Experimentally, MgO (Fm-3m) has a mean surface energy of 1 J/m² (298 K, in vacuum or inert gas). Calculations on the (110) facet of magnesia (MgO) (F-43m) (t_film = 16.3 Å) with DFT-PBE yield a surface energy per unit area of 1.32 J m⁻².
With DFT-r2SCAN, we obtain for the (010) facet of thorium rhenium boride (ThReB₄) (Cmmm) (t_film = 9.5 Å) a density of states within about 0.2 eV of the Fermi energy of 0.372 states/eV per atom.
With DFT-PBE, we obtain for a B₂Te₅(100) slab (I4/m) (t_film = 8.0 Å) a mean nearest-neighbour distance of 2.347 angstrom, a film thickness measured between the outermost atomic centers of 6.469 angstrom and a smallest interatomic separation of 2.248 angstrom.
With DFT-PBE, we obtain for Cd substituting for Ga in wurtzite GaN (P63mc) (1 in 18) (remark: doubtful: the moment doesn't fit the electron count, so bands are partly filled on this k-mesh) a net magnetic moment of the simulation cell (spin only) of 0.687 Bohr magnetons and a highest spin magnetic moment among all atomic sites of 0.088 Bohr magnetons.
Measurements on Ga0.8Al0.2As (alloy, F-43m) find a band gap of 1.7 eV (film, host layers of quantum well solar cell). With DFT-PBEsol, we obtain for an ordered Ga₀.₈Al₀.₂As(100) slab (Imm2) (t_film = 8.1 Å) a calculated smallest direct gap of 0.987 eV.
Calculations on ordered ZnTe₀.₂₅S₀.₇₅ (P-43m) with Stillinger-Weber (force field) yield a mixing enthalpy with respect to F-43m ZnTe and F-43m ZnS of 45.20 meV atom⁻¹.
With DFT-r2SCAN, we obtain for a rock salt hafnium mononitride(001) slab (t_film = 9.0 Å) a density of states within about 0.2 eV of the Fermi energy of 0.460 states/eV per atom.
Calculations on In2SeS (R3m) with SevenNet-l3i5+D3(BJ) (machine-learned potential) yield a heat of formation of -0.54 eV/atom.